Simulation summary

## NaGe$_2$N$_3$ (Cmc2$_1$)
HSE06 results
calculated band-gap energy: 4.01 eV